Calculations on FeRh6Pd [P4/mmm] with r2SCAN yield a largest spin moment within a sphere of 3.38 μB.
With r2SCAN, we obtain for Na6OBr4 [R-3c] a mean Bader charge (Na) of 0.86 e, a mean Bader charge (O) of -1.62 e and a mean Bader charge (Br) of -0.89 e.
With r2SCAN, we obtain for SrBiCuOSe2 [P21/m] an electrons per atom (filled shells, Bi 6s) of 1.8, a band centre from the valence band top (filled shells, Bi 6s) of -10.33 eV, an electrons per atom (filled shells, Bi 6p) of 1.9, a band centre from the valence band top (filled shells, Bi 6p) of -4.16 eV, an electrons per atom (filled shells, Cu 3d) of 9.8 and a band centre from the valence band top (filled shells, Cu 3d) of -1.69 eV.
With r2SCAN, we obtain for orthorhombic CsCaInO3 [Cmcm, orthorhombic] a volume of 17.6 Å³ per atom.
Calculations on SrMg3Pt [P21/m] with r2SCAN yield an interband ε2 (3 eV) of 5.6 and an interband ε2 (5 eV) of 2.7.
Calculations on MgTiPtGa [F-43m] with r2SCAN yield a states at the Fermi level per eV per atom of its element (Ti 3d) of 0.98, a states at the Fermi level per eV per atom of its element (Pt 5d) of 0.34, a states at the Fermi level per eV per atom of its element (Ga 4s) of 0.059 and a states at the Fermi level per eV per atom of its element (Ga 4p) of 0.32.
Calculations on hexagonal TiNbSn [P6_3/mmc, hexagonal] with r2SCAN yield a plasma frequency of 3.84 eV, a rms Fermi velocity of 3.51 ×10⁵ m/s, a resistivity times mean free path of 12.6 ×10⁻¹⁶ Ω m², a lowest plasma frequency of 3.19 eV, a highest plasma frequency of 4.88 eV and a resistivity times mean free path along best axis of 8.59 ×10⁻¹⁶ Ω m².
Calculations on triclinic Ag3(PO4)2 [P1, triclinic] with HSE06 yield a theoretical band gap of 1.41 eV.
Calculations on rhombohedral Ta3C2 [R-3c, rhombohedral] with r2SCAN yield a colour CIELAB (L*) of 78, a colour CIELAB (a*) of -4, a colour CIELAB (b*) of 4 and a colour CIELAB (C*) of 6.
Calculations on Fr2Zn3I8 [Cm] with r²SCAN+rVV10 yield a nearest neighbours (Zn–I) of 2.53 Å and a nearest neighbours (Fr–I) of 4.02 Å.
With r2SCAN, we obtain for tetragonal Ca5Au4Zn [P4/mmm, tetragonal] a volume of 23.6 Å³ per atom.
With r2SCAN, we obtain for monoclinic Ca2Ir2Ga3Sn [Cm, monoclinic] a reflectance (450 nm) of 43 %, a reflectance (550 nm) of 50 %, a reflectance (633 nm) of 58 % and a reflectance (650 nm) of 58 %.
Calculations on MgTiAu4 [Cmmm] with r2SCAN (remark: metallic, and in good metals electrons carry most of the heat) yield a bulk over shear modulus of 3.01, a longitudinal sound speed of 3.82 km/s, a transverse sound speed of 1.83 km/s, a mean sound speed of 2.06 km/s, a Debye temperature of 238 K and a minimum lattice thermal conductivity of 0.63 W/(m K).
Calculations on CePt3B [P4mm] with r2SCAN yield a mean Bader charge (Ce) of 1.70 e, a mean Bader charge (Pt) of -0.67 e and a mean Bader charge (B) of 0.31 e.
With r2SCAN, we obtain for orthorhombic Ti3MnB4 [Pmmm, orthorhombic] an electrons per atom (filled shells, Ti 3d) of 2.9, a band centre from the Fermi level (filled shells, Ti 3d) of -2.31 eV, an electrons per atom (filled shells, Mn 3d) of 5.9, a band centre from the Fermi level (filled shells, Mn 3d) of -1.56 eV, an electrons per atom (filled shells, B 2p) of 2.6 and a band centre from the Fermi level (filled shells, B 2p) of -4.25 eV.
With r2SCAN, we obtain for orthorhombic Ag5Au2In [Pbam, orthorhombic] an interband ε2 (3 eV) of 3.1 and an interband ε2 (5 eV) of 3.8.
Calculations on MnFe2Ir [P4/mmm] with r²SCAN+SOC yield a magnetic anisotropy constant of 11.6 MJ/m³, a magnetic anisotropy energy of 1.2 meV per magnetic atom, a magnetic anisotropy field of 70 T, a magnetic hardness parameter of 9.16, a bound on the energy product of 34 kJ/m³ and a spin magnetisation of 0.42 T.
With r²SCAN+U, we obtain for monoclinic manganese metavanadate (MnV2O6) [C2/m, monoclinic] an electron mass (along b) of 3.1 m_e, an electron mass (at 4° from c) of 4.7 m_e and an electron mass (at 4° from the normal to the bc plane) of 12 m_e.
Calculations on monoclinic MnSbSe2 [P2_1/m, monoclinic] with r²SCAN+rVV10 yield a resistivity times mean free path along worst axis of 133 ×10⁻¹⁶ Ω m².
Calculations on tetragonal La4Pd3Bi8 [P-4m2, tetragonal] with r²SCAN+rVV10 yield a states at the Fermi level of 0.64 per eV per atom.
Calculations on triclinic K2SrTh2Mo6O24 [P-1, triclinic] with r2SCAN yield a formation energy of -2.62 eV per atom.
With r2SCAN, we obtain for monoclinic LiCm2IrO6 [P2_1/c, monoclinic] a states at the Fermi level of 0.16 per eV per atom.
With HSE06, we obtain for monoclinic La3YTe6 [P2_1/c, monoclinic] a theoretical band gap of 1.69 eV.
With r2SCAN, we obtain for orthorhombic KAu4Sn6 [Fddd, orthorhombic] a colour CIELAB (L*) of 84, a colour CIELAB (a*) of 1, a colour CIELAB (b*) of 3 and a colour CIELAB (C*) of 3.